## otherwise uncovered Si0.5Ge0.5(001)-2×1, commensurate with the silicon lattice at −2.0% strain, reaction H* + H* → H2(g) (recombinative desorption) at the two atoms of one dimer (Si-H and Ge-H), 2.36 nm² surface cell
transition-state theory on rev-vdW-DF2//r2SCAN+rVV10 results
remark: r2SCAN+rVV10 missed its lab check on barriers; a higher saddle may lie on the way; one random arrangement of the alloy; other bonds change too; the reference surface relaxed to a lower form; the surface rearranged as it relaxed
common logarithm of the reaction rate constant over the barrier (s⁻¹) at T = 400 °C: 0.1
common logarithm of the reaction rate constant over the barrier (s⁻¹) at T = 600 °C: 3.2
common logarithm of the reaction rate constant over the barrier (s⁻¹) at T = 800 °C: 5.2
common logarithm of the reaction rate constant over the barrier (s⁻¹) at T = 1000 °C: 6.5